[r²SCAN] Sn2FeLa (space group No. 2): shear modulus = 28.9 GPa, Young's modulus = 75.9 GPa, Poisson ratio = 0.31, density = 7.17 g/cm³, hydrostatic bulk modulus = 66.8 GPa, universal anisotropy index = 0.80
[r²SCAN] ZrFe (space group Pm-3m): shear modulus = 56.1 GPa, Young's modulus = 146 GPa, Poisson ratio = 0.30, density = 7.56 g/cm³, hydrostatic bulk modulus = 122 GPa, universal anisotropy index = 0.99
[r²SCAN] GaRhNiMn (space group No. 216): shear modulus = 77.4 GPa, Young's modulus = 203 GPa, Poisson ratio = 0.31, density = 9.15 g/cm³, hydrostatic bulk modulus = 183 GPa, universal anisotropy index = 1.1
[r²SCAN] AlPt6Ge (space group No. 123): shear modulus = 78.4 GPa, Young's modulus = 212 GPa, Poisson ratio = 0.35, density = 17.6 g/cm³, hydrostatic bulk modulus = 238 GPa, universal anisotropy index = 0.05
[r²SCAN+U] V2MgO2F6 (space group No. 1): shear modulus = 27.6 GPa, Young's modulus = 66.4 GPa, Poisson ratio = 0.20, density = 3.04 g/cm³, hydrostatic bulk modulus = 36.0 GPa, universal anisotropy index = 1.2
[r²SCAN+rVV10] olivine-type SnMg2Se4: shear modulus = 23.9 GPa, Young's modulus = 61.5 GPa, Poisson ratio = 0.29, density = 4.59 g/cm³, hydrostatic bulk modulus = 47.5 GPa, universal anisotropy index = 0.36
[r²SCAN+U] CoCaBaF6 (space group No. 163): shear modulus = 19.4 GPa, Young's modulus = 52.5 GPa, Poisson ratio = 0.35, density = 3.78 g/cm³, hydrostatic bulk modulus = 57.8 GPa, universal anisotropy index = 1.6
[r²SCAN] Pt4ZrHf2Sb4 (space group No. 121): shear modulus = 53.5 GPa, Young's modulus = 141 GPa, Poisson ratio = 0.31, density = 11.2 g/cm³, hydrostatic bulk modulus = 126 GPa, universal anisotropy index = 0.16
[r²SCAN] MgCa4 (space group No. 12): shear modulus = 7.5 GPa, Young's modulus = 20.0 GPa, Poisson ratio = 0.33, density = 1.58 g/cm³, hydrostatic bulk modulus = 20.2 GPa, universal anisotropy index = 19
[r²SCAN+rVV10] Y5ZrSb6 (space group C2/m): shear modulus = 43.8 GPa, Young's modulus = 109 GPa, Poisson ratio = 0.25, density = 6.14 g/cm³, hydrostatic bulk modulus = 71.3 GPa, universal anisotropy index = 1.3
[r²SCAN] Au4PdCa5 (space group No. 123): shear modulus = 23.5 GPa, Young's modulus = 62.0 GPa, Poisson ratio = 0.32, density = 7.88 g/cm³, hydrostatic bulk modulus = 56.6 GPa, universal anisotropy index = 0.06
[r²SCAN] Fe2Zr5 (space group No. 15): shear modulus = 30.8 GPa, Young's modulus = 83.4 GPa, Poisson ratio = 0.35, density = 6.79 g/cm³, hydrostatic bulk modulus = 94.4 GPa, universal anisotropy index = 0.15
[r²SCAN] Sc6GeS3 (space group P21/m): shear modulus = 45.5 GPa, Young's modulus = 116 GPa, Poisson ratio = 0.27, density = 3.67 g/cm³, hydrostatic bulk modulus = 84.6 GPa, universal anisotropy index = 0.58
[r²SCAN] VNbC (space group No. 156): shear modulus = 80.9 GPa, Young's modulus = 217 GPa, Poisson ratio = 0.34, density = 6.90 g/cm³, hydrostatic bulk modulus = 228 GPa, universal anisotropy index = 4.5
[r²SCAN] Sn2BaO3 (space group No. 15): shear modulus = 18.4 GPa, Young's modulus = 48.3 GPa, Poisson ratio = 0.31, density = 5.60 g/cm³, hydrostatic bulk modulus = 42.5 GPa, universal anisotropy index = 0.57
[r²SCAN+U] CoF3 (space group C2): shear modulus = 36.4 GPa, Young's modulus = 82.4 GPa, Poisson ratio = 0.13, density = 4.26 g/cm³, hydrostatic bulk modulus = 25.0 GPa, universal anisotropy index = 2.7; vs experiment: CoF3 (phase not stated): density = 3.88 g/cm³ (hexagonal crystals)
[r²SCAN] Ni9TiGe2 (space group No. 123): shear modulus = 94.7 GPa, Young's modulus = 248 GPa, Poisson ratio = 0.31, density = 8.96 g/cm³, hydrostatic bulk modulus = 214 GPa, universal anisotropy index = 0.70
[r²SCAN] YLa2SbO7 (space group No. 74): shear modulus = 81.7 GPa, Young's modulus = 209 GPa, Poisson ratio = 0.28, density = 6.19 g/cm³, hydrostatic bulk modulus = 155 GPa, universal anisotropy index = 0.10
[r²SCAN] VNiP2 (space group Pnma): shear modulus = 114 GPa, Young's modulus = 283 GPa, Poisson ratio = 0.25, density = 5.83 g/cm³, hydrostatic bulk modulus = 184 GPa, universal anisotropy index = 0.19
[r²SCAN] La4MgIn3 (space group I4/mmm): shear modulus = 20.4 GPa, Young's modulus = 53.4 GPa, Poisson ratio = 0.31, density = 6.16 g/cm³, hydrostatic bulk modulus = 46.6 GPa, universal anisotropy index = 3.8
[r²SCAN+rVV10] CuBi2CsS4 (space group No. 36): shear modulus = 19.6 GPa, Young's modulus = 48.6 GPa, Poisson ratio = 0.24, density = 5.96 g/cm³, hydrostatic bulk modulus = 27.4 GPa, universal anisotropy index = 1.2
[r²SCAN] GaRh3Sc2 (space group No. 164): shear modulus = 75.7 GPa, Young's modulus = 197 GPa, Poisson ratio = 0.30, density = 8.44 g/cm³, hydrostatic bulk modulus = 169 GPa, universal anisotropy index = 0.03
[r²SCAN] Ca2TeO5 (space group No. 15): shear modulus = 60.9 GPa, Young's modulus = 154 GPa, Poisson ratio = 0.27, density = 4.67 g/cm³, hydrostatic bulk modulus = 109 GPa, universal anisotropy index = 0.78
[r²SCAN+U] MgVSi2O6 (space group C2/c): shear modulus = 63.9 GPa, Young's modulus = 164 GPa, Poisson ratio = 0.28, density = 3.41 g/cm³, hydrostatic bulk modulus = 122 GPa, universal anisotropy index = 0.51
[r²SCAN] wurtz-stannite CdLi2GeO4: shear modulus = 37.2 GPa, Young's modulus = 97.2 GPa, Poisson ratio = 0.31, density = 4.70 g/cm³, hydrostatic bulk modulus = 78.2 GPa, universal anisotropy index = 0.44
[r²SCAN] Mg3Rh2PdIn3 (space group P-62m): shear modulus = 39.9 GPa, Young's modulus = 106 GPa, Poisson ratio = 0.33, density = 7.62 g/cm³, hydrostatic bulk modulus = 101 GPa, universal anisotropy index = 0.08
[r²SCAN] ordered SrPd2As1.5P0.5 (space group No. 115): shear modulus = 31.7 GPa, Young's modulus = 85.9 GPa, Poisson ratio = 0.35, density = 7.27 g/cm³, hydrostatic bulk modulus = 97.0 GPa, universal anisotropy index = 0.12
[r²SCAN] IrTaGe (space group No. 216): shear modulus = 85.8 GPa, Young's modulus = 227 GPa, Poisson ratio = 0.32, density = 13.8 g/cm³, hydrostatic bulk modulus = 216 GPa, universal anisotropy index = 0.35
[r²SCAN] ZnCaOS (space group No. 186): shear modulus = 37.8 GPa, Young's modulus = 97.6 GPa, Poisson ratio = 0.29, density = 3.69 g/cm³, hydrostatic bulk modulus = 77.7 GPa, universal anisotropy index = 0.06; vs experiment: density = 3.66 g/cm³ (hexagonal, calculated from lattice parameters)
[r²SCAN] ZnRu5Nb4 (space group No. 123): shear modulus = 55.0 GPa, Young's modulus = 153 GPa, Poisson ratio = 0.39, density = 10.2 g/cm³, hydrostatic bulk modulus = 231 GPa, universal anisotropy index = 1.7
[r²SCAN] Cu2ScSi (space group No. 63): shear modulus = 64.9 GPa, Young's modulus = 166 GPa, Poisson ratio = 0.28, density = 5.74 g/cm³, hydrostatic bulk modulus = 127 GPa, universal anisotropy index = 0.55
[r²SCAN+rVV10] BaSrTe4 (space group P4/nbm): shear modulus = 20.5 GPa, Young's modulus = 51.4 GPa, Poisson ratio = 0.26, density = 5.58 g/cm³, hydrostatic bulk modulus = 34.8 GPa, universal anisotropy index = 0.83